DFT-HSE06 run on Mg2SnCdSe4 (C2/m), -0.75% (010) biaxial strain finished: theoretical energy gap = 0.8 eV